Simulation summary

Task: estimate the WC result for a neutral Ti-site vacancy (V_Ti) in ZrTiH4 (#12) (24-atom host supercell, chemical potentials taken from the elemental phases) (remark: doubtful: it includes the strain energy of another functional's geometry).
Answer: formation energy E_f 2.9 eV

Task: estimate the PET-MAD-S 1.6 (machine-learned potential) result for a neutral Si interstitial in Sn2GeSi5 (P-42m) (32-atom cell, from the pure elements).
Answer: formation energy E_f 3.3 eV

Task: estimate the DFT (PBE) result for a neutral Cl-site vacancy (V_Cl) in Ba2CuO2Cl (#166) (24-atom host supercell, chemical potentials taken from the elemental phases) (remark: doubtful: it includes the strain energy of another functional's geometry).
Answer: formation energy E_f 4.7 eV

Task: estimate the SevenNet-l3i5 (machine-learned potential) result for a neutral lattice vacancy (V_Ge) in diamond-cubic Ge (#227) (32-atom host supercell, chemical potentials taken from the elemental phases).
Answer: formation energy E_f 1.5 eV
Experiment gives Ge (Fd-3m) a vacancy formation energy of 2 eV (quenching).

Task: estimate the MACE-MPA-0 (machine-learned potential) result for a neutral Si vacancy (site 3 of 5) in SnSi5C6 (P3m1) (36-atom cell, from the pure elements).
Answer: formation energy E_f 5.7 eV

Task: estimate the PET-OMat-S (machine-learned potential) result for a neutral lattice vacancy (V_C) (site 2 of 2) in graphite (C) (#194) (36-atom host supercell, chemical potentials taken from the elemental phases) (remark: doubtful: it includes the strain energy of another functional's geometry).
Answer: formation energy E_f 7.4 eV

Q: What does DFT (PBE) give for a neutral N interstitial defect (N_i) in L12 MnNi3 (supercell of 32 atoms, under manganese-rich conditions)?
A: The formation energy E_f is 0.5 eV.

Task: estimate the DFT (r2SCAN) result for a neutral Ge-on-Si antisite defect (Ge_Si) in SiGe7 (#156) (supercell of 72 atoms, under silicon-rich conditions) (remark: doubtful: it includes the strain energy of another functional's geometry).
Answer: formation energy E_f -0.1 eV

Q: What does r2SCAN+rVV10 give for a neutral Se-site vacancy (V_Se) in PdSe2 (#61) (supercell of 24 atoms, under selenium-rich conditions)?
A: The formation energy E_f is 1.2 eV.

Q: What does SevenNet-l3i5 (machine-learned potential) give for a neutral F-site vacancy (V_F) (2-fold site) in MgF2 (#74) (supercell of 24 atoms, under fluorine-rich conditions)?
A: The formation energy E_f is 6.5 eV.

Q: What does DFT (r2SCAN) give for a neutral O vacancy (site 1 of 2) in Sc2InAlO6 (R3) (40-atom cell, from the pure elements)?
A: The formation energy E_f is 6.1 eV.

Task: estimate the MACE-MPA-0 (machine-learned potential) result for a neutral Si-on-Ge antisite defect (Si_Ge) in GeSiO4 (#65) (24-atom host supercell, chemical potentials taken from the elemental phases).
Answer: formation energy E_f -2.9 eV

Q: What does DFT (LDA) give for a neutral Ge-site vacancy (V_Ge) in A15 Mo3Ge (supercell of 32 atoms, under molybdenum-rich conditions)?
A: The formation energy E_f is 2.2 eV.

Task: estimate the DFT (PBEsol) result for a neutral Sn-on-Ge antisite defect (Sn_Ge) in SnGeO4 (#65) (24-atom host supercell, chemical potentials taken from the elemental phases).
Answer: formation energy E_f 0.1 eV

Q: What does DFT (PBEsol) give for a neutral O-site vacancy (V_O) (6-fold site) in hexagonal La2O3 (#164) (supercell of 30 atoms, under lanthanum-rich conditions)?
A: The formation energy E_f is 0.6 eV.

Q: What does DFT (LDA) give for a neutral N vacancy (next to 2 In and 4 Y) in YScIn2N4 (P4/mmm) (32-atom cell, from the pure elements) (remark: doubtful: it includes the strain energy of another functional's geometry)?
A: The formation energy E_f is 3.0 eV.